antiferrodistortive TiSrO₃, substitutional copper on the titanium site (Cu_Ti), charge -2, spin 1/2, about C1 symmetry, nucleus: O with 2 Ti at 1.93 to 2.03 Å and 2 Sr at 2.67 to 2.69 Å, 5.86 Å from the atom with the most spin; HSE06 hybrid DFT (remark: some of the distortion may be the host's own); ¹⁷O isotropic hyperfine coupling constant: -2.73 MHz; anisotropic part b of the ¹⁷O hyperfine interaction (A∥ = a_iso + 2b): -0.52 MHz; eQV_zz/h at the ¹⁷O nucleus: -1.20 MHz; η_Q: 0.13; site spin magnetisation (Voronoi-cell integration): 0.003 electrons; p contribution to the site's PAW-sphere spin magnetisation: 0.002 electrons
α-cristobalite SiO₂(101) with 4.9 Q³ silanols/nm², Cl atom (in Cl3HHfInO2; bonded to Hf; one of 2 alike) of the adsorbed product of the step In-O-H* + HfCl4 → In-O-HfCl3* + HCl (earlier: InMe3 binds at O-H and loses Me as CH4, then H2O replaces the grafted group's Me with OH, releasing CH4 (twice)), θ = 0.61 nm⁻²; r2SCAN+rVV10 (remark: the product may have lower forms); length of the Cl–Hf bond: 2.37 angstrom; vertical distance above the highest heavy atom of the adsorbate-free surface: 1.2 angstrom
gas-phase dissociative ionization e⁻ + ZrEtCl3 → ZrCl3⁺ + C2H5 + 2 e⁻; CCSD(T)//ωB97X-D3(BJ) (remark: not checked against measurements); E_th (thermochemical, 0 K): 10.73 eV
cubic InP (space group #216), substitutional palladium on the indium site (Pd_In); DD-RSH-CAM; most positive thermodynamically stable charge state: 1 e
amorphous phase of In-Ga-Zn-O with 1:3:2 cation stoichiometry, O atom (bonded to 1 In, 1 Ga and 1 Zn; 2.73 Å from the defect) at an O vacancy holding one H (charge -1; as H on metal; the missing O was bonded to 1 In, 1 Ga and 1 Zn; nearest metals Zn at 1.5 Å, Ga at 1.6 Å, In at 2.4 Å, Ga at 3.1 Å and Zn at 3.3 Å); LAK on r2SCAN geometries (remark: such values missed their lab check; a learned potential made the glass; the structure isn't a minimum in HSE06; metals trap two of the electrons, and in HSE06 such forms are almost never as stable as charge +1); ¹⁷O C_Q: 3.67 MHz
interstitial O in amorphous In-Ga-Zn oxide (In:Ga:Zn = 1:1:2), at a site where it rests at charge 0 as a peroxide ion, with O bonded to Ga at 1.89 Å, Ga at 1.97 Å, and O bonded to Zn at 2.10 Å, In at 2.14 Å, Fermi level at the conduction band minimum, against ½O2; DD-PBE0 (remark: a learned potential made the glass; not checked against measurements, and a related check on crystals missed; one site in one model; includes a lasting rearrangement of the glass); E_f (q = -2): -1.95 eV
gaseous PO2H, name: hydridodioxophosphorus; PBE0-D3(BJ)//ωB97X-D3(BJ) (remark: not checked against measurements); vertical ionization energy: 12.68 eV; adiabatic ionization energy (AIE): 12.23 eV; adiabatic EA: 1.32 eV; vertical detachment energy of the anion: 2.33 eV
SiHN(CH₃)₂ on tetragonal WSi₂(112) with Si termination; rev-vdW-DF2 (remark: this method missed its lab check; the surface itself rearranges); formation energy referenced to gas-phase CH₄, NH₃, SiH₄ and H₂: 0.27 eV
pseudomorphic W overlayer on Ir(100); r2SCAN+rVV10 (remark: this method missed its lab check on wetting); layer 1 addition energy per atom, relative to the equilibrium bulk metal (negative: wets): 0.27 eV; formation energy per atom of monolayer 2 relative to the unstrained bulk metal: 0.08 eV; formation energy per atom of monolayer 3 relative to the unstrained bulk metal: 0.51 eV; Δγ = (E_ML/sub − E_sub − N E_bulk)/A: 0.59 J/m^2; E_b(1 ML) = (E_slab + N E_atom − E_ML/slab)/N: 8.08 eV; first-monolayer subsurface energy relative to the surface overlayer, per atom (negative if burial is favoured): -1.10 eV
atomic H adsorbed on Ru(0001) precovered with 3.9 N per nm², 1.02 nm² cell; rev-vdW-DF2 (remark: the search may have missed a lower arrangement of the layer); d_min(H–Ru), adsorbate H to surface Ru: 1.88 angstrom
one Fe atom on free-standing monolayer 1H-MoS2 with a 21.8° tilt boundary of pentagons and heptagons, with S-S bonds; rev-vdW-DF2 on r2SCAN+rVV10 geometries (remark: not checked against measurements; leaving the opening costs more); cross-layer diffusion barrier from the global-minimum site: 1.10 eV
O₂ interstitial in amorphous InGaZnO₄ with a low mass density of 5.24 g cm⁻³, void-adjacent site where it sits as triplet O₂ in charge state 0, neither O bonded to a metal; DD-PBE0 (remark: a learned potential made the glass; not checked against measurements, and a related check on crystals missed; one site in one model; includes a lasting rearrangement of the glass); U_eff: 0.38 eV
second transition state in the aqueous oxidation of the Si-Si bond of SiH2(OH)-SiH3 (a cluster model of silicon) by peracetic acid, 3 further explicit waters, etchant at 1 mol/L, multistep oxidation; at this point: Si-O forms, Si-Si breaks and O-O breaks; B3LYP-D4/C-PCM; internuclear distance of the scissile Si–Si bond to the leaving group: 2.418 angstrom; imaginary frequency (absolute value): 390 cm⁻¹
tetragonal (P42/nmc) HfO2 with Si on 12.5% of the cation sites, with the dopants clustered on neighbouring sites, stress-free, Hf28Si4O64 cell; r2SCAN+rVV10 (remark: not checked against measurements; the tetragonal cell is distorted, and is tetragonal only on average); orientationally averaged ε_∞: 4.56
unsupported (011) nanosheet comprising 8 cationic layers of orthorhombic Pca21-HfO₂, polar direction [001], N substituting for lattice O (positive face) and adsorbed H⁺ (negative face), each at 1 per 37 Å² cell; r2SCAN+rVV10 (remark: not checked against measurements); effective coordination number (ECoN) of cation layer 7 from the positive polar face: 6.9; effective coordination number (ECoN) of cation layer 8 from the positive polar face: 5.3
intermediate in the gas-phase ligand-exchange reaction WCl₅ + AlI₃ → WCl₄I + AlClI₂, doublet, with both the old and the new bonds; ωB97X-D3(BJ); entropy relative to the separated reactants at 298 K and 1 bar: -171.5 J/(mol K); sum of Hirshfeld charges on the atoms of the first reactant: 0.06 e; summed atomic spin populations Σρ_spin of the reactant 1 fragment: 0.96
TiN(100) (clean surface), bis(ethylcyclopentadienyl)ruthenium adsorbed on a full inhibitor layer of isopropanol (bound by iPrOH → C3H7O* + ½ H2; 5.0 per nm²), less one molecule per cell,, surface cell area 1.78 nm²; transition-state theory on rev-vdW-DF2//r2SCAN+rVV10 (remark: not checked against measurements; with estimated vibrations); Arrhenius E_des for intact molecular desorption at 250 °C: 0.57 eV; lg(k_des/s⁻¹), molecular desorption, T = 150 °C: 11.5; lg(k_des/s⁻¹), molecular desorption, T = 250 °C: 12.8
a-Si₃N₄ with 4.3 NH₂/nm² and 4.3 NH/nm², MoO2Cl2 adsorbed on a full inhibitor layer of acetylacetone (enol) (bound by Hacac + NH2* → C5H7O2* + NH3; 3.4 per nm²), less one molecule per cell,, surface cell area 1.16 nm²; ωB97M-V//r2SCAN+rVV10 (remark: not checked against measurements; one patch of a glass that a learned potential made; the slab has a lower form); molecular adsorption energy (negative if bound): -1.03 eV
gas-phase reaction Hf(OMe)4 → Hf(OMe)3 + OMe; a collision-limit estimate on PBE0-D3(BJ) (remark: not checked against measurements); upper-limit estimate of log10(k_∞ / s⁻¹) at T = 200 °C: -29.9; upper-limit estimate of log10(k_∞ / s⁻¹) at T = 300 °C: -20.9; upper-limit estimate of log10(k_∞ / s⁻¹) at T = 400 °C: -14.6
4H-SiC (space group P63mc), Cl on C's site next to a vacancy of Si, 4H polytype, charge +1, spin 1, on the hexagonal site of Si and the quasi-cubic site of C, about Cs symmetry; DD-PBE0 on HSE06 geometries; total spin population on the C atoms: 1.86 electrons; total spin population on the Cl atoms: 0.02 electrons; total spin population on the Si atoms: 0.12 electrons
C₂H₃N₄⁻ in aqueous solution, singlet; ligand, in any protonation state: 3-amino-1,2,4-triazole; ωB97M-V/SMD//B3LYP-D4 with 12 explicit outer waters; mean net charge of the outer water shell from IAO population analysis: -0.43 e
Os (space group #194), free-standing (0001) nanofilm (thickness 0.22 nm), thickness of 1 atomic plane; PBEsol on rescaled r2SCAN geometries (remark: the relaxation wasn't fully converged; functionals differ widely on its moments); g(E_F), electronic density of states per atom at the Fermi level: 1.84 states/(eV atom)
clean (001) surface of silicon with 2×1 periodicity, reaction H2O(g) → OH* + H* (dissociative adsorption) at the two atoms of one dimer (bare Ge and bare Ge), 2.36 nm² supercell; r2SCAN+rVV10 (remark: not checked against measurements); reaction energy relative to the separated reactants: -1.32 eV
In3AlAs4 (space group P-43m), interstitial Mo, an ordered alloy; r2SCAN+rVV10 with HSE06 band edges (remark: a lower state may be missing; spin-orbit coupling matters here, and is left out; less sure for a partly filled d or f shell; a charge may not be stable; an unsure finite-size correction); transition level ε(2+/3+) measured from the VBM: 0.18 eV; transition level ε(2+/3+) measured down from the CBM: 0.86 eV